Calculated properties

Within r²SCAN+U, NaFe(SeO₃)₂ (space group No. 62) is found to have a gap slope with pressure of 21.3 meV/GPa, a calculated gap slope with log volume of -1.13 eV, a calculated least direct gap slope with log volume of -0.99 eV, a log moment slope with log volume of 0.01 and a hydrostatic bulk modulus of 53.0 GPa.